Calculated properties

GGA-PBEsol gives YSc3InN5 in R3m (+3.6% biaxial strain in the (0001) plane) an out-of-plane strain normal to (0001) of -1.875 %.
GGA-PBE predicts that InGa3B4O12 in R32 (-2.4% biaxial strain in the (0001) plane) has an out-of-plane strain normal to (0001) of 1.975 %.
GGA-PBEsol gives Zn2SSe in P3m1 (+4.5% (0001) biaxial strain) an out-of-plane strain normal to (0001) of -2.723 %.
GGA-PBEsol gives Hf3Mo2WC3N3 in P31m (+2% biaxial strain in the (0001) plane) an out-of-plane strain normal to (0001) of -0.576 %.
PBE+D3(BJ) predicts that TaWS4 in P-6m2 (+1.5% biaxial strain in the (0001) plane) has an out-of-plane strain normal to (0001) of -0.330 %.
rev-vdW-DF2 gives YGe2SbTe5 in P3m1 (+1.5% (0001) biaxial strain) an out-of-plane strain normal to (0001) of -1.209 %.
GGA-PBEsol predicts that BaSb2O6 (barium antimonate) in P-31m (+1.6% (0001) biaxial strain) has an out-of-plane strain normal to (0001) of -1.539 %.
GGA-PBE gives PbSb2O6-type strontium metaantimonate in P-31m (+3% (0001) biaxial strain) an out-of-plane strain normal to (0001) of -2.698 %.
GGA-PBE gives HfV2C2Si in P3m1 (-1.2% (0001) biaxial strain) an out-of-plane strain normal to (0001) of 1.205 %.
PBE+D3(BJ) predicts that 2H-tin disulfide in P-3m1 (-2.4% (0001) biaxial strain) has an out-of-plane strain normal to (0001) of 2.030 %.
GGA-PBE gives CdZnTe2 in P3m1 (-1.6% (0001) biaxial strain) an out-of-plane strain normal to (0001) of 1.000 %.
PBE+D3(BJ) gives VMoS2Se2 in P3m1 (-0.75% (0001) biaxial strain) an out-of-plane strain normal to (0001) of 0.325 %.
GGA-PBE gives Li4CaCdGe2 in R-3m (+1% (0001) biaxial strain) an out-of-plane strain normal to (0001) of -0.717 %.
GGA-PBEsol gives PbSnSbCl in R3m (-1% (0001) biaxial strain) an out-of-plane strain normal to (0001) of 1.492 %.
GGA-PBE gives Ga3AlAs2Sb2 in R3m (+1.5% biaxial strain in the (0001) plane) an out-of-plane strain normal to (0001) of -0.719 %.
PBE+D3(BJ) predicts that TiPb2S6 in P-3m1 (+0.75% (0001) biaxial strain) has an out-of-plane strain normal to (0001) of -0.859 %.